First-principles data

Q: What does RPBE on r2SCAN geometries give for Be substituting for Ti in amorphous Ti$_{38}$B$_{25}$N$_{37}$ (mean over sites) (remark: not checked against measurements; a learned potential made the glass; some hops don't start from their lowest state; sites were chosen for an easy hop of the host's atom)?
A: The barrier to hop into a neighbouring Ti vacancy is 0.22 eV.

Task: estimate the PBEsol on r2SCAN geometries result for Bi substituting for Ti in amorphous Ti$_{35}$Al$_{15}$N$_{50}$ (mean over sites) (remark: not checked against measurements; a learned potential made the glass; some hops don't start from their lowest state; only 1 site gave a value; sites were chosen for an easy hop of the host's atom).
Answer: barrier to hop into a neighbouring Ti vacancy 0.09 eV